DFT results

RbScHgBr6 (P312), neutral Br vacancy, 27-atom cell; DFT-LDA (remark: doubtful); net spin moment of the cell 0.000 μB; largest spin moment on one atom 0.000 μB
hexagonal lanthanum oxide, lead-for-lanthanum substitution, 1 out of 18; PBEsol+U; net spin moment of the cell 1 μB; largest spin moment on one atom 0.232 μB